DFT results

GFN1-xTB (tight binding) run on In2Ga3P5 (space group Cm) finished: bulk modulus B_0 = 72 GPa
r2SCAN meta-GGA run on CaIn₂Pb (space group P4/mmm, tetragonal) finished: bulk modulus B_0 = 43 GPa
r2SCAN meta-GGA run on AgCrZr₂ (space group P4/mmm, tetragonal) finished: bulk modulus B_0 = 118 GPa
r2SCAN meta-GGA run on In₃Ti₂ (space group P4/m, tetragonal) finished: bulk modulus B_0 = 96 GPa
r2SCAN meta-GGA run on Ti2Ir2Co2MgGa (space group P-4m2) finished: bulk modulus B_0 = 182 GPa
GAM run on Hg3MgTe4 (space group R3m) finished: bulk modulus B_0 = 27 GPa
SevenNet-0 (machine-learned potential) run on Ba₄CoCuSi₆ (space group Fmm2, orthorhombic) finished: bulk modulus B_0 = 54 GPa
DFT (PBEsol) run on LuOF (space group R-3m) finished: bulk modulus B_0 = 154 GPa
r2SCAN meta-GGA run on AlGaNiY (space group Cmc2₁, orthorhombic) finished: bulk modulus B_0 = 98 GPa
r2SCAN meta-GGA run on C₃Ti₄ (space group R-3m, rhombohedral) finished: bulk modulus B_0 = 184 GPa
r2SCAN meta-GGA run on AuCaIn₃ (space group I4mm, tetragonal) finished: bulk modulus B_0 = 58 GPa
SevenNet-0 (machine-learned potential) run on GeH₆Sr (space group Fm-3m, cubic) finished: bulk modulus B_0 = 16 GPa
SevenNet-l3i5 (machine-learned potential) run on ordered Cu₂CaSi₀.₅Ge₀.₅S₄ (space group Amm2, orthorhombic) finished: bulk modulus B_0 = 59 GPa
SOGGA11 run on ordered In₀.₇₅Ga₀.₂₅P₀.₇₅Sb₀.₂₅ (space group Amm2, orthorhombic) finished: bulk modulus B_0 = 60 GPa
r2SCAN meta-GGA run on Ba₃O₉Te₂ (space group R-3m, rhombohedral) finished: bulk modulus B_0 = 102 GPa
DFT (PBEsol) run on In₂MgS₂Se₂ (space group C2, monoclinic) finished: bulk modulus B_0 = 32 GPa
SevenNet-l3i5+D3(BJ) (machine-learned potential) run on C₂N₂S₃ (space group Pnma, orthorhombic) (remark: doubtful: it relaxed to a cell whose proportions differ from the given one's by over 8%) finished: bulk modulus B_0 = 10 GPa
PET-MAD-S 1.6 (machine-learned potential) run on CuSeTl (space group P6₃/mmc, hexagonal) finished: bulk modulus B_0 = 46 GPa
PET-OMat-S (machine-learned potential) run on Au₂GaPtSc₄ (space group R-3m, rhombohedral) finished: bulk modulus B_0 = 101 GPa
SevenNet-l3i5 (machine-learned potential) run on Cs2PbF6 (space group Fm-3m) finished: bulk modulus B_0 = 13 GPa
SevenNet-0+D3(BJ) (machine-learned potential) run on ordered LaIn₀.₅Ga₀.₅CO (space group P3m1, trigonal) finished: bulk modulus B_0 = 119 GPa
PET-OMat-S (machine-learned potential) run on Cd₃STe₂ (space group Imm2, orthorhombic), lattice fixed to that of Hg₃STe₂ finished: bulk modulus B_0 = 35 GPa
DFT (PBEsol) run on Ta5C4N (space group R-3m) finished: bulk modulus B_0 = 342 GPa
DFT (PBEsol) run on Ca₂F₂Se (space group P-3m1, trigonal), lattice fixed to that of Ca₂SF₂ finished: bulk modulus B_0 = 86 GPa
Stillinger-Weber (force field) run on Cd₃Hg₃SSe₅ (space group P3m1, trigonal) finished: bulk modulus B_0 = 55 GPa
HSE06 hybrid DFT run on Ge₂Ta (space group P4/nmm, tetragonal) finished: bulk modulus B_0 = 162 GPa
SevenNet-0 (machine-learned potential) run on AlNi₁₂Sb₃ (space group P4/mmm, tetragonal), lattice fixed to that of Ni₁₂AlAs₃ finished: bulk modulus B_0 = 287 GPa
r2SCAN meta-GGA run on Co₇Ti₂ (space group Fmmm, orthorhombic) (remark: doubtful) finished: bulk modulus B_0 = 178 GPa
EAM (force field) run on MoPt4 (space group R-3m) finished: bulk modulus B_0 = 241 GPa
HSE06 hybrid DFT run on FeY (space group P6₃/mmc, hexagonal) finished: bulk modulus B_0 = 96 GPa
MACE-MPA-0 (machine-learned potential) run on Ru5Ge2Si3 (space group P2/m) finished: bulk modulus B_0 = 291 GPa
MACE-MPA-0 (machine-learned potential) run on MnPb₃Ru₄ (space group I4/mmm, tetragonal) finished: bulk modulus B_0 = 162 GPa